First-principles data

transition-state theory on ωB97M-V//r2SCAN+rVV10 gives the reaction O-H* + Ta(NMe2)5 → O-Ta(NMe2)4* + HNMe2 (Ta(NMe2)5 = pentakis(dimethylamido)tantalum) on model SiOCH: methylated a-SiO2, 2.8 Si-CH3 nm⁻², 1.4 OH nm⁻² (supercell area 1.45 nm², p_gas = 10 Pa) (remark: r2SCAN+rVV10 missed its lab check on sticking probabilities; one patch of a glass that a learned potential made; the slab may have a lower form) a common logarithm of the net per-site reaction rate in s⁻¹ at 150 °C, competition from other reactions ignored of 4.1, a common logarithm of the net per-site reaction rate in s⁻¹ at 250 °C, competition from other reactions ignored of 4.1, a common logarithm of the net per-site reaction rate in s⁻¹ at 350 °C, competition from other reactions ignored of 4.0 and a common logarithm of the net per-site reaction rate in s⁻¹ at 450 °C, competition from other reactions ignored of 3.7.